Calculated properties

| formula | case | functional | remark | result |
|---|---|---|---|---|
| the reaction MoH2(EtCp)2* + H* → MoH(EtCp)2* + H2* on Mo(110) precovered with 9.1 H per nm² | 1.75 nm² cell | rev-vdW-DF2 | the barrier may be too high, as the path starts above the reactants' lowest state | Mo-H distance in the transition state (breaking bond) 2.69 Å; H-H distance in the transition state (forming bond) 1.05 Å; magnitude of the transition state's imaginary frequency (rigid slab) 618 cm-1; net Bader charge on the adsorbate in the transition state -0.93 e; zero-point correction to the forward barrier -0.04 eV |
| reaction MoH* → Mo* + H* on Mo/Si-terminated tetragonal MoSi2(110) | - | rev-vdW-DF2 | - | Mo-H distance in the transition state (breaking bond) 3.07 Å; magnitude of the transition state's imaginary frequency (rigid slab) 175 cm-1; net Bader charge on the adsorbate in the transition state -0.49 e; zero-point correction to the forward barrier -0.04 eV |